First-principles data

A complex of an oxygen interstitial and a phosphorus-for-carbon substitution in 4H-silicon carbide was studied in r²SCAN (remark: P_C–O_i(+1) is lower with its parts further apart; at or just beyond a band edge in HSE06), where its transition level above valence band (+3/+1) equals -0.43 eV.